First-principles data

HSE06 hybrid DFT predicts that substitutional carbon (C_O) with additional hydrogen near the a-SiO2/a-InGaZnO4 heterointerface (4.0 Å into the amorphous InGaZnO4 from interface 1) (remark: one site in one model; shallow levels aren't counted; the passivant doesn't stay bonded at the defect; includes a wider rearrangement of the stack; its depth differs with its charge) has a stable charge state q at EF = EV (amorphous InGaZnO4) of 7 e and an equilibrium charge state at EF = EC in a-InGaZnO4 of 5 e.

HSE06 hybrid DFT predicts that substitutional carbon (C_O) with additional hydrogen near the a-HfO2/a-InGaZnO4 heterointerface (6.7 Å into the amorphous InGaZnO4 from interface 1) (remark: one site in one model; shallow levels aren't counted; the passivant doesn't stay bonded at the defect; a nearby site is lower; a lower state of another sort isn't counted; includes a wider rearrangement of the stack) has a stable charge state q at EF = EV (amorphous InGaZnO4) of 7 e and an equilibrium charge state at EF = EC in a-InGaZnO4 of -1 e.

TASK gives substitutional nitrogen (N_O) with additional fluorine near the a-Al2O3/a-InGaZnO4 heterointerface (6.5 Å into the amorphous InGaZnO4 from interface 1) (remark: one site in one model; shallow levels aren't counted; includes a wider rearrangement of the stack; its depth differs with its charge) a stable charge state q at EF = EV (amorphous InGaZnO4) of 6 e.